Simulation summary

According to r2SCAN ΔSCF on r2SCAN+rVV10 geometries, the (2×1)-reconstructed Si(100) surface with each dimer atom capped by one H has a Si 2p3/2 core ionization energy at an interior site around 4 Å deep (from the vacuum level, calibrated to one experimental peak) of 103.85 eV.

According to HSE06 ΔSCF on r2SCAN+rVV10 geometries, a surface Si atom (bonded to 2 O and C, and to I of the adsorbate; 1.8 Å below the adsorbate-free surface's top heavy atom) beside reacted HfI4 (split into HfI3 (on O) and I (on Si)) on CH3-terminated amorphous SiO2 (4.1 Si-CH3 nm⁻²) (at a coverage of 0.69/nm²) (remark: its lab check passed, but had no case like this; one small patch, and a learned potential made the glass; other products may be lower) has a BE(Si 2p3/2) relative to E_vac of the surface prior to adsorption (single-line experimental calibration) of 107.23 eV and a Si 2p3/2 BE shift from the substrate signal of -0.88 eV.